DFT results

crystal & system & theory & remark & infrared band strength per cell for out-of-plane polarisation [km/mol] \\
\hline
a-SiO$_{2}$ (4.1 OH/nm²) & band of the bend of OH bonded to Si (the highest in wavenumber of 3 such; one mode per cell) at the reacting site before the step O-H* + Si(nPr)(OMe)3 → O-Si(nPr)(OMe)2* + MeOH, 1.5 nm² surface cell & DFT (PBEsol) & not checked against measurements; one small patch, and a learned potential made the glass & 10 \\
bare silicon (001) surface with a 2×1 reconstruction & band of the symmetric Si-Cl stretch of Cl bonded to Si (one mode per cell) at the reacting site after the step SiH2Cl2(g) → SiHCl2* + H* (at the two atoms of one dimer (bare Si and bare Ge)), 2.4 nm² surface cell & r²SCAN+rVV10 & not checked against measurements; this method's intensities are noisy on Si and Ge, and weak ones by twofold or more; the product may have lower forms & 38 \\